Computed values

crystal  space group  system  method  result
BaMn<sub>6</sub>O<sub>12</sub>  C2/m  -  r²SCAN+U  density 5.17 g/cm³; energy above competing phases -4 meV/atom
Bi3Se4Br  C2/m  (100) surface  r²SCAN+rVV10  surface energy 0.3 J/m²
Ag<sub>2</sub>AlBSe<sub>4</sub>(110) surface  I-4  -  r²SCAN+rVV10  surface energy 0.7 J/m²
BiLi<sub>5</sub>S<sub>4</sub>  P2/m  temperature: 900, bands: hse06, carriers: electrons, doping: 19  AMSET without the carriers' screening of phonons (r²SCAN's bands fitted to HSE06's, with spin-orbit coupling)  mobility of electrons at 900 K by AMSET 2 cm²/(V s); mobility of electrons at 900 K by AMSET along the second-best axis 1 cm²/(V s); share of polar phonons in the pure crystal's scattering of electrons at 900 K 88 %; rate at which polar phonons scatter electrons in the pure crystal at 900 K 948.7 per ps; mobility with 10¹⁹ electrons per cm³ at 900 K by AMSET 2 cm²/(V s); conductivity with 10¹⁹ electrons per cm³ at 900 K by AMSET 2 S/cm